We ran HSE06 on hexagonal MoWN4 [P-6m2] (+1% biaxial strain in the (11-20) plane) and found that its strain perpendicular to the (11-20) plane is -0.632 %.
When trigonal AuNi2InSn4 [P-3m1] (-0.5% biaxial strain in the (11-20) plane) is calculated with r2SCAN, the strain perpendicular to the (11-20) plane is 0.469 %.
When hexagonal PuGa2 [P6/mmm] (+2.25% biaxial strain in the (11-20) plane) is calculated with PBEsol, the strain perpendicular to the (11-20) plane is -1.601 %.